Calculated properties

compound	symmetry	theory	result
tetragonal Sr2Zn4In3Ga	P-4m2	r2SCAN	mean atoms-in-molecules (AIM) charge on Sr 1.38 e; mean atoms-in-molecules (AIM) charge on Zn -0.32 e; mean atoms-in-molecules (AIM) charge on In -0.38 e; mean atoms-in-molecules (AIM) charge on Ga -0.35 e
monoclinic K3Tl2NpS6	C2/m	r2SCAN+rVV10	mean atoms-in-molecules (AIM) charge on K 0.80 e; mean atoms-in-molecules (AIM) charge on Tl 0.90 e; mean atoms-in-molecules (AIM) charge on Np 2.05 e; mean atoms-in-molecules (AIM) charge on S -1.04 e
monoclinic SrAg2CuF6	P2_1/c	r2SCAN+U	mean atoms-in-molecules (AIM) charge on Ag 0.77 e; mean atoms-in-molecules (AIM) charge on Sr 1.71 e; mean atoms-in-molecules (AIM) charge on Cu 1.44 e; mean atoms-in-molecules (AIM) charge on F -0.78 e
Na3In3HfS8	R-3m	r2SCAN	mean atoms-in-molecules (AIM) charge on Na 0.87 e; mean atoms-in-molecules (AIM) charge on In 1.48 e; mean atoms-in-molecules (AIM) charge on Hf 2.31 e; mean atoms-in-molecules (AIM) charge on S -1.17 e
orthorhombic C6H7BrClN	Pca2_1	r2SCAN+rVV10	mean atoms-in-molecules (AIM) charge on C 0.06 e; mean atoms-in-molecules (AIM) charge on H 0.26 e; mean atoms-in-molecules (AIM) charge on N -1.18 e; mean atoms-in-molecules (AIM) charge on Br -0.72 e; mean atoms-in-molecules (AIM) charge on Cl -0.26 e
monoclinic Y2Pd3Si2	C2/m	r2SCAN	mean atoms-in-molecules (AIM) charge on Y 1.68 e; mean atoms-in-molecules (AIM) charge on Pd -0.90 e; mean atoms-in-molecules (AIM) charge on Si -0.34 e
tetragonal MgZn4Al2	I4/mmm	r2SCAN	mean atoms-in-molecules (AIM) charge on Mg 1.55 e; mean atoms-in-molecules (AIM) charge on Zn -0.72 e; mean atoms-in-molecules (AIM) charge on Al 0.67 e
tetragonal Hf3MnRu4	P4/mmm	r2SCAN	mean atoms-in-molecules (AIM) charge on Hf 1.57 e; mean atoms-in-molecules (AIM) charge on Mn 0.66 e; mean atoms-in-molecules (AIM) charge on Ru -1.35 e
tetragonal Sc2TiGaC	P4/mmm	r2SCAN	mean atoms-in-molecules (AIM) charge on Sc 1.54 e; mean atoms-in-molecules (AIM) charge on Ti 1.28 e; mean atoms-in-molecules (AIM) charge on Ga -2.02 e; mean atoms-in-molecules (AIM) charge on C -2.34 e
orthorhombic BiGa2OF7	Imm2	r2SCAN	mean atoms-in-molecules (AIM) charge on Bi 2.26 e; mean atoms-in-molecules (AIM) charge on Ga 2.16 e; mean atoms-in-molecules (AIM) charge on O -1.27 e; mean atoms-in-molecules (AIM) charge on F -0.76 e
Na2Cd(SeO4)2·2H2O	P21/c	r2SCAN	mean atoms-in-molecules (AIM) charge on Na 0.91 e; mean atoms-in-molecules (AIM) charge on Cd 1.44 e; mean atoms-in-molecules (AIM) charge on H 0.64 e; mean atoms-in-molecules (AIM) charge on Se 2.96 e; mean atoms-in-molecules (AIM) charge on O -1.17 e
C4H5N5O2	P21/c	r2SCAN+rVV10	mean atoms-in-molecules (AIM) charge on C 0.94 e; mean atoms-in-molecules (AIM) charge on H 0.57 e; mean atoms-in-molecules (AIM) charge on O -1.25 e; mean atoms-in-molecules (AIM) charge on N -0.83 e
trigonal Pb3P6O6N8	P-3	r2SCAN	mean atoms-in-molecules (AIM) charge on Pb 1.52 e; mean atoms-in-molecules (AIM) charge on P 3.70 e; mean atoms-in-molecules (AIM) charge on O -1.53 e; mean atoms-in-molecules (AIM) charge on N -2.20 e
orthorhombic Pd2Pt8Al	Immm	r2SCAN	mean atoms-in-molecules (AIM) charge on Pd 0.15 e; mean atoms-in-molecules (AIM) charge on Pt -0.32 e; mean atoms-in-molecules (AIM) charge on Al 2.27 e
tetragonal MgNbPd2	P4/mmm	r2SCAN	mean atoms-in-molecules (AIM) charge on Mg 1.56 e; mean atoms-in-molecules (AIM) charge on Nb 1.00 e; mean atoms-in-molecules (AIM) charge on Pd -1.28 e
orthorhombic CaMg5In2	Immm	r2SCAN	mean atoms-in-molecules (AIM) charge on Ca 1.30 e; mean atoms-in-molecules (AIM) charge on In -2.80 e